{"compound": "HgSnAs2", "space_group": "I-42d", "method": "r²SCAN with spin-orbit coupling", "E_inv (r2SCAN, negative for inverted bands) [eV]": -1.07}